Relaxed structures from a DFT study of an O vacancy holding one H in amorphous Sn-Zn oxide (Sn:Zn = 2:1)

They can include metastable forms and reference structures, such as a clean host or a free molecule. Learned potentials proposed many of the starting structures, and made any amorphous part.

A periodic cell (O95Sn38Zn19), relaxed in r2SCAN:
152
Lattice="12.3994 0 0 0 12.3994 0 0 0 12.3994" pbc="T T T"
O 6.295 1.495 0.008
O 1.595 5.8 0.089
O 1.082 8.973 0.059
O 7.668 8.374 0.192
O 10.96 11.211 0.237
Sn 5.073 12.276 0.182
Zn 9.572 7.595 0.313
O 8.526 5.916 0.547
O 10.321 3.797 0.577
O 3.599 10.77 0.596
Zn 0.425 7.166 0.696
O 3.349 1.067 0.845
O 3.501 3.771 1.087
O 0.789 3.359 1.209
O 11.147 8.067 1.185
Sn 12.001 9.86 1.345
O 8.388 10.788 1.252
O 8.738 1.349 1.389
O 1.158 11.281 1.456
O 11.459 1.341 1.614
O 6.009 6.471 1.632
O 3.321 8.238 1.618
O 7.334 3.748 1.756
Sn 9.94 12.16 1.764
Sn 2.049 5.004 1.901
Zn 6.806 1.625 1.954
Sn 5.366 4.398 1.958
Zn 9.321 3.114 2.075
Zn 7.515 9.171 2.08
O 5.803 12.197 2.05
Sn 2.56 9.996 2.259
Sn 8.013 5.623 2.509
O 5.519 9.322 2.499
O 0.767 6.348 2.642
Zn 3.392 1.845 2.797
O 3.844 5.588 2.816
O 10.761 10.623 2.841
Sn 0.39 2.258 2.886
O 8.284 7.557 2.942
O 0.831 9.173 2.938
O 5.21 2.562 2.97
Sn 4.631 7.493 3.034
O 1.674 0.822 3.318
O 9.562 4.638 3.269
O 1.988 3.568 3.452
O 9.365 0.194 3.68
Sn 5.619 10.941 3.688
O 3.421 11.104 3.697
O 6.451 5.191 3.756
O 7.615 10.034 3.965
Sn 0.911 7.567 4.234
O 11.492 2.626 4.254
O 3.01 7.924 4.323
Sn 9.478 10.8 4.53
O 6.37 0.113 4.642
O 7.591 2.734 4.615
O 5.753 7.649 4.726
Zn 10.305 5.428 4.842
O 3.737 1.45 4.92
Sn 7.801 8.008 4.859
Sn 2.354 0.043 5.04
Zn 9.018 1.585 4.955
Sn 5.701 1.957 5.006
O 9.652 8.866 5.089
Zn 2.482 4.182 5.222
O 11.48 6.976 5.28
O 8.51 6.178 5.387
O 1.438 6.056 5.544
Sn 7.203 4.641 5.55
O 5.225 10.469 5.69
O 0.693 8.905 5.797
Zn 3.266 6.884 5.965
O 11.013 10.913 5.975
O 5.547 3.63 6.059
O 0.682 0.63 6.194
Sn 11.955 2.458 6.196
O 8.449 11.729 6.175
O 11.192 4.414 6.317
O 10.294 1.364 6.353
O 3.608 5.141 6.402
Zn 5.259 8.652 6.432
Sn 11.156 8.835 6.437
O 1.399 3.212 6.492
O 7.203 8.833 6.582
O 2.496 11.292 6.616
Sn 6.371 11.701 6.76
O 6.259 1.271 6.911
Zn 2.2 9.389 6.934
Sn 0.029 5.826 6.962
O 8.275 3.899 7.097
O 6.402 5.859 7.251
O 3.633 8.181 7.402
Sn 10.017 12.04 7.404
Sn 4.843 4.582 7.822
O 11.626 7.432 7.941
Zn 7.41 2.365 7.983
O 9.894 9.513 7.974
Sn 1.048 11.991 7.985
O 3.735 2.889 8.187
O 12.082 2.407 8.292
O 4.785 11.834 8.286
O 8.793 7.178 8.429
Sn 7.762 8.992 8.448
O 7.367 11.005 8.417
Sn 1.674 3.143 8.523
O 1.007 5.088 8.514
Sn 7.916 5.335 8.549
O 1.164 10.03 8.455
O 9.058 1.215 8.656
O 11.517 12.046 8.723
O 2.12 1.058 8.853
O 5.779 8.796 8.986
O 6.402 3.911 9.092
Sn 4.243 1.14 9.207
O 9.595 4.421 9.279
O 4.109 5.738 9.273
Sn 10.454 2.556 9.427
Sn 4.042 7.685 9.467
Sn 10.379 8.015 9.531
Zn 7.605 0.063 9.638
O 6.284 1.41 9.648
Zn 4.96 10.548 9.737
O 1.953 7.453 9.893
O 8.67 9.128 10.265
Sn 1.219 9.283 10.395
O 11.58 9.301 10.406
O 3.415 9.462 10.395
O 1.878 3.703 10.487
Zn 1.674 5.64 10.458
O 7.723 5.826 10.54
O 11.463 3.781 10.741
Zn 11.302 11.592 10.727
O 4.299 2.554 10.775
O 0.968 11.297 10.774
O 3.802 12.337 10.906
Sn 6.27 3.054 11.01
O 8.752 11.921 11.038
O 10.718 1.275 11.06
O 8.313 3.051 11.129
O 10.412 6.682 11.073
Sn 9.546 4.821 11.361
O 4.995 7.51 11.373
O 6.065 10.852 11.451
Zn 8.747 1.309 11.847
O 1.152 1.462 11.825
Sn 7.96 10.251 11.784
Sn 2.754 2.717 11.987
Sn 6.595 6.536 12.041
O 5.752 4.62 12.202
Sn 2.068 12.069 12.206
Sn 11.791 2.538 12.301
Zn 3.993 8.887 12.279

A periodic cell (HO94Sn38Zn19, charge +1), relaxed in r2SCAN:
152
Lattice="12.3994 0 0 0 12.3994 0 0 0 12.3994" pbc="T T T"
O 6.372 1.439 0.012
O 1.546 5.847 0.07
O 1.08 9.017 0.063
O 7.697 8.406 0.223
Sn 5.09 12.274 0.157
Zn 9.602 7.581 0.327
O 10.934 11.273 0.259
O 8.525 5.911 0.538
O 10.433 3.851 0.593
O 3.586 10.782 0.578
Zn 0.396 7.215 0.688
O 3.357 1.087 0.801
O 3.647 4.039 0.959
O 1.019 3.317 1.083
O 11.137 8.12 1.199
Sn 11.994 9.911 1.346
O 8.294 10.856 1.26
O 8.8 1.457 1.445
O 1.151 11.337 1.417
O 5.884 6.362 1.534
O 7.011 3.844 1.568
O 3.295 8.258 1.614
O 11.476 1.511 1.653
Sn 9.87 12.161 1.781
Zn 6.867 1.832 1.921
Sn 2.059 5.09 1.873
Zn 7.528 9.158 2.102
O 5.528 12.315 2.146
Sn 2.535 10.033 2.238
Zn 9.912 2.966 2.258
Sn 5.206 4.399 2.294
Sn 7.979 5.491 2.446
O 5.52 9.348 2.479
O 0.759 6.421 2.615
Zn 3.763 1.117 2.776
O 10.716 10.624 2.829
Sn 0.598 2.277 2.859
O 8.19 7.453 2.916
O 0.813 9.237 2.939
O 3.761 5.666 2.998
Sn 4.59 7.564 3.045
O 5.175 2.507 3.066
O 1.773 0.783 3.337
O 9.516 4.551 3.275
O 1.922 3.732 3.438
O 9.334 0.179 3.693
Sn 5.619 10.927 3.726
O 3.41 11.109 3.694
O 6.454 5.179 3.791
O 7.61 10.004 3.955
O 11.594 2.612 4.162
Sn 0.896 7.607 4.228
O 2.988 8.006 4.337
Sn 9.465 10.78 4.541
O 7.564 2.731 4.601
O 6.419 0.088 4.664
O 5.729 7.655 4.718
Zn 10.294 5.429 4.814
Sn 7.789 7.96 4.844
O 3.809 1.263 4.962
Zn 8.889 1.49 5.022
Sn 2.312 0.005 5.116
Sn 5.702 1.925 5.06
O 9.635 8.84 5.07
Zn 2.434 4.248 5.218
O 11.464 6.969 5.269
O 8.514 6.149 5.387
O 1.435 6.103 5.547
Sn 7.218 4.615 5.586
O 5.216 10.46 5.709
O 0.655 8.924 5.79
Zn 3.275 6.899 5.937
O 10.988 10.894 5.979
Sn 11.96 2.452 6.141
O 5.541 3.621 6.07
O 0.653 0.592 6.223
O 8.449 11.752 6.181
O 10.292 1.371 6.308
O 11.208 4.4 6.261
O 3.607 5.156 6.398
Sn 11.127 8.816 6.441
O 1.421 3.168 6.463
Zn 5.26 8.646 6.46
O 7.207 8.811 6.57
O 2.482 11.256 6.683
Sn 6.361 11.692 6.785
O 6.301 1.264 6.934
Sn 0.015 5.823 6.944
Zn 2.16 9.351 6.948
O 8.307 3.897 7.113
O 6.404 5.85 7.241
O 3.62 8.173 7.404
Sn 10.033 12.069 7.389
Sn 4.833 4.582 7.818
O 11.605 7.41 7.94
Zn 7.427 2.375 7.999
O 9.88 9.483 7.983
Sn 1.034 11.959 8.044
O 3.733 2.891 8.208
O 12.07 2.41 8.255
O 4.792 11.847 8.289
Sn 7.755 8.988 8.443
O 7.371 11.002 8.429
Sn 1.664 3.131 8.515
O 1.002 5.072 8.485
O 8.771 7.169 8.453
O 1.092 9.979 8.451
O 9.069 1.229 8.647
Sn 7.895 5.336 8.567
O 11.495 12.046 8.738
O 2.115 1.05 8.853
O 5.766 8.797 8.973
O 6.415 3.887 9.062
Sn 4.229 1.143 9.224
O 9.575 4.439 9.301
O 4.14 5.734 9.29
Sn 10.459 2.577 9.406
Sn 4.022 7.678 9.452
Sn 10.365 8.006 9.533
Zn 7.63 0.076 9.632
O 6.281 1.4 9.673
Zn 4.942 10.546 9.733
O 1.937 7.441 9.89
O 8.641 9.12 10.279
Zn 1.632 5.631 10.441
Sn 1.184 9.265 10.389
O 11.55 9.277 10.448
O 3.395 9.452 10.384
O 1.886 3.71 10.488
O 7.672 5.844 10.565
O 11.482 3.804 10.703
O 0.948 11.298 10.721
Zn 11.275 11.643 10.739
O 4.283 2.505 10.833
O 3.821 12.288 10.881
Sn 6.275 3.029 10.999
O 8.774 11.952 11.047
O 10.73 1.31 11.059
O 10.397 6.678 11.086
O 8.334 3.065 11.153
Sn 9.567 4.809 11.378
O 4.985 7.514 11.375
O 6.068 10.832 11.465
O 1.172 1.448 11.755
H 5.842 4.53 11.808
Sn 7.974 10.283 11.775
Zn 8.779 1.341 11.887
Sn 6.646 6.681 12.048
Sn 2.738 2.778 12.055
Sn 2.076 12.07 12.138
Sn 11.865 2.565 12.247
Zn 3.942 8.887 12.262

A periodic cell (HO94Sn38Zn19, charge +1), relaxed in HSE06:
152
Lattice="12.3994 0 0 0 12.3994 0 0 0 12.3994" pbc="T T T"
O 6.341 1.425 0.014
O 1.574 5.865 0.084
O 1.091 9.04 0.073
O 7.705 8.414 0.212
Sn 5.071 12.268 0.158
Zn 9.628 7.567 0.317
O 10.933 11.286 0.284
O 10.422 3.852 0.555
O 8.525 5.919 0.552
O 3.569 10.791 0.584
Zn 0.44 7.245 0.72
O 3.35 1.088 0.792
O 3.65 4.024 0.968
O 1.032 3.335 1.065
O 11.154 8.141 1.184
O 8.283 10.838 1.244
O 8.813 1.431 1.443
Sn 11.999 9.923 1.358
O 1.15 11.342 1.433
O 5.898 6.357 1.524
O 11.495 1.567 1.645
O 7.013 3.857 1.574
O 3.308 8.284 1.639
Sn 9.829 12.12 1.786
Zn 6.869 1.853 1.891
Sn 2.075 5.096 1.866
Zn 7.518 9.152 2.105
O 5.497 12.297 2.145
Zn 9.93 2.972 2.23
Sn 2.529 10.044 2.239
Sn 5.214 4.409 2.285
Sn 7.973 5.495 2.453
O 5.52 9.344 2.518
O 0.797 6.43 2.63
Zn 3.787 1.129 2.763
Sn 0.615 2.296 2.838
O 10.698 10.608 2.832
O 8.172 7.45 2.925
O 0.82 9.235 2.945
O 3.777 5.68 2.966
O 5.188 2.523 3.067
Sn 4.574 7.575 3.074
O 9.518 4.558 3.25
O 1.791 0.816 3.33
O 1.92 3.751 3.421
O 9.334 0.152 3.694
Sn 5.616 10.934 3.733
O 3.4 11.096 3.703
O 6.455 5.169 3.791
O 7.612 10.006 3.966
O 11.643 2.626 4.16
Sn 0.899 7.609 4.242
O 2.979 7.99 4.357
O 7.563 2.742 4.62
Sn 9.459 10.766 4.555
O 6.422 0.092 4.653
O 5.727 7.652 4.723
Zn 10.29 5.434 4.802
Sn 7.779 7.956 4.845
O 3.83 1.253 4.953
Zn 8.872 1.473 5.004
Sn 2.321 0.023 5.09
Sn 5.713 1.927 5.053
O 9.623 8.831 5.072
Zn 2.421 4.252 5.216
O 11.471 6.971 5.245
O 8.497 6.142 5.368
Sn 7.205 4.62 5.599
O 1.428 6.111 5.572
O 5.246 10.471 5.714
O 0.635 8.907 5.813
Zn 3.259 6.894 5.979
O 10.964 10.874 5.992
Sn 11.977 2.468 6.126
O 5.555 3.599 6.091
O 0.66 0.606 6.198
O 8.465 11.762 6.194
O 10.308 1.398 6.271
O 11.221 4.403 6.251
O 3.637 5.144 6.362
Sn 11.108 8.783 6.432
O 1.425 3.169 6.474
Zn 5.268 8.656 6.47
O 7.217 8.783 6.578
O 2.461 11.268 6.641
Sn 6.37 11.7 6.788
O 6.327 1.255 6.915
Sn 0.015 5.811 6.947
Zn 2.152 9.365 6.953
O 8.294 3.917 7.125
O 6.395 5.83 7.25
O 3.62 8.186 7.411
Sn 10.065 12.13 7.352
Sn 4.82 4.575 7.813
O 11.577 7.367 7.919
Zn 7.414 2.388 8
O 9.877 9.398 7.979
Sn 1.042 11.976 8.001
O 12.065 2.418 8.242
O 3.723 2.892 8.226
O 4.792 11.868 8.291
Sn 7.759 8.981 8.444
O 7.357 10.989 8.417
Sn 1.661 3.129 8.52
O 1.004 5.061 8.477
O 8.725 7.144 8.508
O 1.156 10.033 8.485
O 9.099 1.239 8.631
Sn 7.864 5.321 8.588
O 11.511 12.037 8.701
O 2.106 1.049 8.839
O 5.768 8.795 8.972
O 6.391 3.882 9.065
Sn 4.217 1.14 9.236
O 9.537 4.408 9.324
O 4.13 5.754 9.256
Sn 10.472 2.587 9.403
Sn 4.03 7.688 9.455
Sn 10.359 7.979 9.518
Zn 7.646 0.079 9.605
O 6.276 1.398 9.669
Zn 4.938 10.55 9.729
O 1.954 7.456 9.899
O 8.642 9.142 10.271
Zn 1.652 5.636 10.443
O 11.578 9.206 10.421
Sn 1.191 9.271 10.398
O 3.405 9.445 10.394
O 1.895 3.706 10.487
O 7.627 5.79 10.602
O 11.484 3.796 10.691
O 4.269 2.479 10.831
O 0.925 11.286 10.779
Zn 11.307 11.704 10.757
O 3.806 12.284 10.888
O 10.744 1.321 11.047
Sn 6.263 3.01 10.998
O 10.349 6.655 11.063
O 8.751 11.957 11.052
O 8.311 3.053 11.169
Sn 9.523 4.799 11.38
O 5.002 7.509 11.373
O 6.058 10.834 11.477
O 1.174 1.453 11.769
H 5.795 4.457 11.828
Sn 7.957 10.286 11.761
Zn 8.799 1.341 11.884
Sn 2.74 2.778 12.055
Sn 6.661 6.706 12.066
Sn 11.875 2.584 12.238
Sn 2.071 12.076 12.155
Zn 3.936 8.876 12.268

A periodic cell (O95Sn38Zn19), relaxed in HSE06:
152
Lattice="12.3994 0 0 0 12.3994 0 0 0 12.3994" pbc="T T T"
O 6.266 1.492 0.005
O 1.595 5.798 0.103
O 1.085 8.986 0.062
O 7.667 8.374 0.177
Sn 5.062 12.272 0.178
Zn 9.579 7.581 0.307
O 10.969 11.215 0.251
O 10.305 3.79 0.548
O 8.514 5.914 0.56
O 3.588 10.78 0.598
Zn 0.451 7.185 0.724
O 3.348 1.065 0.838
O 3.484 3.756 1.085
O 0.753 3.374 1.222
O 11.154 8.085 1.171
O 8.402 10.773 1.234
O 8.737 1.333 1.395
Sn 12.006 9.865 1.353
O 1.163 11.278 1.466
O 11.454 1.346 1.612
O 6.011 6.469 1.64
O 3.34 8.264 1.634
O 7.32 3.759 1.767
Sn 9.936 12.149 1.764
Zn 6.79 1.615 1.94
Sn 2.046 4.996 1.897
Zn 9.296 3.133 2.044
Sn 5.363 4.402 1.959
O 5.793 12.183 2.039
Zn 7.514 9.169 2.076
Sn 2.56 10.004 2.26
Sn 7.995 5.628 2.521
O 5.526 9.32 2.529
O 0.798 6.35 2.661
Zn 3.393 1.868 2.789
O 3.848 5.596 2.777
O 10.76 10.621 2.84
Sn 0.39 2.257 2.873
O 8.266 7.554 2.949
O 0.844 9.166 2.938
O 5.212 2.575 2.972
Sn 4.626 7.494 3.045
O 1.677 0.837 3.318
O 9.551 4.652 3.254
O 1.988 3.571 3.44
O 9.376 0.175 3.679
Sn 5.625 10.948 3.686
O 3.422 11.099 3.697
O 6.446 5.184 3.766
O 7.622 10.038 3.971
Sn 0.92 7.569 4.247
O 11.533 2.644 4.253
O 3.009 7.902 4.33
Sn 9.478 10.789 4.532
O 6.369 0.123 4.624
O 7.585 2.744 4.632
O 5.752 7.651 4.723
Zn 10.302 5.439 4.83
O 3.751 1.443 4.913
Zn 9.003 1.574 4.933
Sn 7.793 8.008 4.856
Sn 2.362 0.056 5.024
Sn 5.707 1.959 5.004
O 9.644 8.861 5.085
Zn 2.468 4.186 5.222
O 11.488 6.98 5.262
O 8.492 6.176 5.373
Sn 7.192 4.646 5.563
O 1.435 6.07 5.575
O 5.258 10.483 5.689
O 0.676 8.894 5.814
Zn 3.26 6.881 5.995
O 10.992 10.895 5.983
O 5.566 3.606 6.086
O 0.69 0.643 6.182
Sn 11.972 2.475 6.187
O 8.467 11.737 6.184
O 10.309 1.393 6.319
O 11.21 4.42 6.308
O 3.644 5.13 6.363
Zn 5.266 8.665 6.431
Sn 11.138 8.807 6.428
O 1.406 3.211 6.505
O 7.212 8.808 6.587
O 2.479 11.302 6.584
Sn 6.389 11.706 6.757
O 6.286 1.259 6.893
Zn 2.19 9.399 6.941
Sn 0.03 5.818 6.97
O 8.264 3.917 7.111
O 6.397 5.838 7.26
O 3.636 8.194 7.403
Sn 10.051 12.1 7.365
Sn 4.833 4.579 7.817
O 11.605 7.396 7.925
Zn 7.396 2.378 7.986
O 9.895 9.434 7.968
Sn 1.061 12.006 7.959
O 3.731 2.893 8.206
O 12.079 2.414 8.282
O 4.791 11.857 8.29
Sn 7.766 8.983 8.447
O 7.351 10.989 8.403
Sn 1.674 3.14 8.529
O 1.009 5.074 8.51
O 8.758 7.156 8.473
O 1.222 10.078 8.486
O 9.091 1.22 8.641
Sn 7.895 5.323 8.568
O 11.532 12.036 8.688
O 2.12 1.06 8.843
O 5.784 8.789 8.985
O 6.381 3.916 9.104
Sn 4.245 1.143 9.217
O 4.1 5.759 9.238
O 9.561 4.382 9.304
Sn 10.471 2.556 9.432
Sn 4.049 7.693 9.468
Sn 10.373 8.002 9.518
Zn 7.618 0.063 9.607
O 6.286 1.417 9.645
Zn 4.965 10.548 9.726
O 1.969 7.466 9.905
O 8.674 9.152 10.256
Sn 1.229 9.289 10.403
O 11.605 9.262 10.374
O 3.428 9.457 10.401
O 1.891 3.693 10.485
Zn 1.682 5.641 10.465
O 7.702 5.793 10.561
O 11.465 3.766 10.741
Zn 11.326 11.611 10.736
O 4.301 2.55 10.776
O 0.964 11.29 10.816
O 3.792 12.352 10.913
Sn 6.262 3.054 11.017
O 8.719 11.927 11.043
O 10.724 1.278 11.056
O 10.376 6.667 11.053
O 8.284 3.051 11.158
Sn 9.515 4.814 11.36
O 5.007 7.498 11.369
O 6.056 10.851 11.461
Sn 7.947 10.251 11.776
Zn 8.743 1.308 11.85
O 1.156 1.472 11.856
Sn 2.762 2.708 11.98
Sn 6.594 6.529 12.056
O 5.743 4.613 12.217
Sn 2.068 12.074 12.223
Sn 11.786 2.542 12.304
Zn 3.998 8.881 12.28

A periodic cell (HO94Sn38Zn19, net moment 1 μB), relaxed in r2SCAN:
152
Lattice="12.3994 0 0 0 12.3994 0 0 0 12.3994" pbc="T T T"
Sn 5.058 12.246 0.007
O 1.523 5.827 0.088
O 1.033 9.039 0.083
O 7.78 8.333 0.251
O 11.022 11.322 0.279
Zn 9.635 7.511 0.474
O 10.393 3.76 0.609
O 8.527 5.807 0.625
O 3.555 10.814 0.575
O 3.327 1.103 0.737
Zn 0.434 7.25 0.734
O 3.644 4.034 0.985
O 1.029 3.327 1.112
O 8.351 10.802 1.239
O 11.174 8.113 1.255
O 3.509 8.273 1.386
Sn 12.057 9.92 1.381
O 8.802 1.4 1.494
O 1.215 11.335 1.529
O 5.949 6.266 1.6
O 11.527 1.501 1.697
O 6.905 3.64 1.73
Sn 9.897 12.11 1.776
Sn 2.079 5.104 1.901
O 5.517 12.333 1.957
Zn 6.86 1.551 2.09
Zn 7.589 9.115 2.093
Sn 2.671 9.928 2.325
Zn 9.945 2.86 2.36
Sn 5.131 4.289 2.438
O 5.591 9.433 2.444
Sn 7.904 5.36 2.52
Zn 3.777 0.941 2.638
O 0.85 6.468 2.676
O 10.742 10.554 2.816
Sn 0.623 2.333 2.907
O 8.248 7.351 2.88
O 0.853 9.224 2.918
O 3.759 5.709 3.007
Sn 4.651 7.59 2.955
O 4.847 2.492 3.3
O 9.52 4.498 3.259
O 1.904 0.956 3.428
O 1.847 3.856 3.512
Sn 5.838 11.042 3.641
O 3.536 11.33 3.615
O 9.582 0.194 3.698
O 6.396 5.102 3.904
O 7.741 9.991 3.881
O 6.669 0.424 4.049
O 3.051 8.403 4.012
O 11.57 2.658 4.15
Sn 1.077 7.659 4.267
Sn 9.584 10.761 4.538
O 5.828 7.683 4.587
O 7.566 2.761 4.704
Zn 10.326 5.402 4.757
Sn 7.894 7.914 4.781
Zn 8.677 1.253 5.04
O 9.75 8.783 5.02
Sn 5.704 1.842 5.124
Sn 2.402 0.085 5.16
O 11.584 6.875 5.242
Zn 2.485 4.375 5.253
O 8.55 6.086 5.369
O 3.896 1.218 5.592
O 5.415 10.641 5.587
Sn 7.25 4.571 5.685
O 0.628 9.002 5.722
O 1.637 6.349 5.826
O 8.425 11.709 5.963
Sn 11.879 2.439 6.137
O 10.976 10.867 6.104
O 0.648 0.678 6.193
O 3.87 5.186 6.232
Zn 5.281 8.7 6.172
O 10.207 1.354 6.321
O 11.131 4.377 6.267
O 5.728 3.401 6.389
Sn 11.165 8.771 6.447
O 1.332 3.33 6.456
O 7.307 8.73 6.48
O 2.355 11.266 6.672
O 6.528 0.973 6.816
Sn 12.393 5.773 6.898
Zn 2.092 9.376 6.875
Zn 3.198 6.77 7.044
Sn 6.337 11.441 7.16
O 8.332 3.881 7.251
O 6.432 5.814 7.289
O 3.739 8.577 7.318
Sn 9.835 12.072 7.421
Sn 4.843 4.538 7.841
Zn 7.327 2.34 7.928
O 11.609 7.351 7.934
O 9.962 9.35 8.005
Sn 0.89 11.967 7.987
O 12.045 2.406 8.263
O 3.68 2.906 8.27
Sn 7.948 9.05 8.323
O 4.62 11.791 8.284
O 6.058 9.706 8.414
O 8.078 11.252 8.378
Sn 1.629 3.126 8.511
O 0.866 5.032 8.512
O 8.776 7.125 8.488
O 1.066 9.976 8.472
Sn 7.9 5.313 8.644
O 9.034 1.364 8.697
O 11.383 12.05 8.739
O 2.028 1.039 8.817
O 3.824 6.014 8.839
Zn 4.217 9.913 8.958
Sn 4.116 1.081 9.236
O 6.32 3.987 9.193
Sn 10.456 2.613 9.417
O 9.642 4.474 9.397
O 6.212 1.408 9.549
Sn 10.376 7.916 9.576
Zn 7.691 0.225 9.713
O 1.26 7.231 10.148
O 8.567 9.055 10.261
O 3.205 9.049 10.383
Sn 1.042 9.261 10.428
O 1.92 3.763 10.478
Zn 0.629 5.331 10.55
O 11.413 9.33 10.476
O 7.748 5.818 10.636
Sn 3.268 6.881 10.563
Zn 11.207 11.6 10.724
O 11.617 3.863 10.774
O 0.894 11.288 10.763
O 3.71 12.245 10.849
O 4.262 2.458 10.855
Sn 6.237 2.987 11.025
O 10.678 1.381 11.066
O 8.737 11.941 11.124
O 8.291 3.068 11.171
O 10.458 6.619 11.166
O 5.174 7.525 11.327
Sn 9.523 4.78 11.459
O 1.136 1.448 11.749
O 5.974 10.574 11.678
Sn 7.937 10.227 11.764
H 5.862 4.497 11.886
Zn 8.719 1.36 11.96
Sn 2.701 2.792 12.057
Sn 6.723 6.614 12.135
Zn 4.402 9.185 12.166
Sn 2.015 12.048 12.201
O 6.43 1.351 12.305
Sn 11.855 2.515 12.301

A periodic cell (HO94Sn38Zn19, net moment 1 μB), relaxed in HSE06:
152
Lattice="12.3994 0 0 0 12.3994 0 0 0 12.3994" pbc="T T T"
Sn 5.035 12.247 0.029
O 1.507 5.82 0.117
O 1.024 9.046 0.09
O 7.798 8.351 0.239
O 11.011 11.324 0.301
Zn 9.659 7.51 0.444
O 10.376 3.764 0.558
O 8.524 5.827 0.627
O 3.535 10.824 0.592
O 3.315 1.105 0.747
Zn 0.462 7.265 0.777
O 3.641 4.022 0.99
O 1.038 3.33 1.106
O 11.18 8.124 1.25
O 8.334 10.795 1.23
O 3.51 8.304 1.415
Sn 12.053 9.922 1.392
O 8.802 1.377 1.489
O 1.204 11.326 1.54
O 5.953 6.284 1.588
O 11.531 1.56 1.691
O 6.925 3.68 1.719
Sn 9.86 12.075 1.777
Sn 2.088 5.099 1.901
O 5.484 12.319 1.977
Zn 6.837 1.566 2.061
Zn 7.584 9.114 2.1
Zn 9.939 2.87 2.311
Sn 2.656 9.938 2.337
Sn 5.152 4.31 2.413
Sn 7.913 5.372 2.523
O 5.594 9.436 2.478
Zn 3.785 0.975 2.654
O 0.879 6.462 2.706
O 10.716 10.529 2.812
Sn 0.629 2.344 2.896
O 8.232 7.355 2.889
O 0.853 9.215 2.924
O 3.779 5.716 2.973
Sn 4.639 7.602 2.967
O 9.531 4.507 3.231
O 4.912 2.509 3.266
O 1.899 0.965 3.418
O 1.862 3.853 3.498
Sn 5.844 11.049 3.649
O 3.506 11.301 3.634
O 9.601 0.176 3.687
O 6.411 5.098 3.894
O 7.74 9.997 3.89
O 6.675 0.424 4.038
O 3.04 8.383 4.026
O 11.618 2.661 4.17
Sn 1.084 7.657 4.281
Sn 9.578 10.755 4.542
O 5.822 7.682 4.583
O 7.585 2.765 4.724
Zn 10.324 5.388 4.761
Sn 7.879 7.909 4.783
Zn 8.707 1.254 5.026
O 9.726 8.778 5.023
Sn 2.402 0.083 5.134
Sn 5.734 1.847 5.106
Zn 2.472 4.364 5.261
O 8.536 6.08 5.349
O 11.58 6.878 5.25
O 3.92 1.199 5.479
O 5.446 10.655 5.594
Sn 7.241 4.575 5.685
O 0.614 8.978 5.743
O 1.623 6.348 5.84
O 8.452 11.737 5.95
Sn 11.905 2.439 6.14
O 10.959 10.837 6.104
O 0.661 0.675 6.184
O 3.854 5.168 6.25
Zn 5.283 8.715 6.167
O 10.239 1.358 6.315
O 11.164 4.377 6.265
O 5.718 3.404 6.359
Sn 11.144 8.741 6.428
O 1.351 3.3 6.471
O 7.301 8.693 6.493
O 2.346 11.275 6.639
O 6.525 0.983 6.816
Sn 12.393 5.778 6.907
Zn 2.088 9.39 6.873
Zn 3.2 6.756 7.064
O 8.325 3.905 7.25
Sn 6.319 11.468 7.177
O 6.423 5.791 7.294
O 3.735 8.574 7.309
Sn 9.854 12.088 7.399
Sn 4.84 4.515 7.834
Zn 7.334 2.35 7.932
O 11.582 7.334 7.927
O 9.95 9.307 7.989
Sn 0.907 11.977 7.965
O 12.052 2.414 8.263
O 3.68 2.889 8.277
Sn 7.946 9.066 8.316
O 8.094 11.264 8.341
O 4.603 11.81 8.283
O 6.07 9.746 8.407
Sn 1.635 3.122 8.516
O 0.881 5.025 8.5
O 8.727 7.126 8.541
O 1.149 10.027 8.513
O 9.062 1.378 8.688
Sn 7.875 5.306 8.654
O 11.403 12.035 8.707
O 2.025 1.034 8.816
O 3.855 6.001 8.845
Zn 4.207 9.906 8.94
O 6.32 3.948 9.172
Sn 4.106 1.074 9.263
Sn 10.476 2.62 9.422
O 9.609 4.449 9.418
O 6.201 1.384 9.572
Sn 10.36 7.914 9.562
Zn 7.719 0.232 9.687
O 1.288 7.237 10.152
O 8.561 9.101 10.248
O 3.216 9.046 10.391
Sn 1.053 9.258 10.443
O 11.432 9.3 10.439
O 1.927 3.741 10.477
Zn 0.664 5.325 10.555
Sn 3.296 6.887 10.552
O 7.686 5.77 10.657
Zn 11.247 11.626 10.733
O 11.634 3.85 10.754
O 0.885 11.273 10.818
O 4.244 2.437 10.854
O 3.699 12.244 10.872
Sn 6.221 2.965 11.024
O 10.695 1.386 11.06
O 10.399 6.612 11.134
O 8.704 11.953 11.139
O 8.263 3.054 11.179
O 5.191 7.537 11.341
Sn 9.468 4.777 11.454
O 5.962 10.588 11.708
O 1.137 1.448 11.771
Sn 7.913 10.241 11.758
H 5.807 4.432 11.884
Zn 8.742 1.368 11.96
Sn 2.701 2.787 12.063
Sn 6.738 6.654 12.151
Zn 4.383 9.194 12.171
Sn 2.009 12.053 12.226
O 6.381 1.355 12.336
Sn 11.864 2.535 12.29
